When a Ga atom (bonded to 4 O; 4.00 Å from the defect) at an O vacancy (charge +2; the missing O was bonded to 3 In and 1 Zn; nearest metals Zn at 1.7 Å, In at 2.2 Å, In at 2.3 Å, Ga at 3.1 Å and Ga at 3.3 Å) in InGaZnO4 with an amorphous structure is calculated with LAK on r2SCAN geometries (remark: such values missed their lab check; a learned potential made the glass; includes a lasting rearrangement of the glass), the ⁷¹Ga QCC (C_Q) is 22.9 MHz.